ZnAl$_{3}$SiN$_{5}$ (space group P1) was studied in r²SCAN, where its shear modulus G equals 129 GPa and its modulus of elasticity in tension equals 322 GPa. Bi$_{2}$Th$_{3}$O$_{7}$Se$_{2}$ (space group P$\bar{3}$m1) was studied in r²SCAN, where its average volume per atom equals 18.2 Å³/atom. CsAg$_{2}$F$_{5}$ (space group I4$_{1}$md) was studied in r²SCAN, where its average volume per atom equals 19.4 Å³/atom. MgCdS$_{2}$ (space group I$\bar{4}$2d) was studied in HSEsol, where its average volume per atom equals 23.4 Å³/atom. Cs$_{2}$HgNiCl$_{6}$ (space group I4/mmm) was studied in r²SCAN+rVV10, where its magnetization M equals 0.00 μ_B/atom. LaSiI (space group P-3m1) was studied in optB86b-vdW, where its formation enthalpy equals -1.15 eV/atom. TlGeBr$_{3}$ (space group R3m) was studied in r²SCAN+rVV10, where its average volume per atom equals 33.7 Å³/atom. NaSb (space group P2$_{1}$2$_{1}$2$_{1}$) was studied in HSE, where its calculated E$_{g}$^dir equals 0.91 eV, its calculated band gap including spin-orbit coupling equals 0.77 eV, its crystallographic density D$_{x}$ equals 3.91 g/cc and its formation energy ΔE$_{cp}$ relative to the most competing phases equals 10 meV atom⁻¹. In the lab, NaSb (P21/c) shows a band gap of 0.82 eV and a density of 4.03 g/cm³ (X-ray). In the lab, NaSb (monoclinic, P21/c) shows a band gap of 0.8 eV (approximate).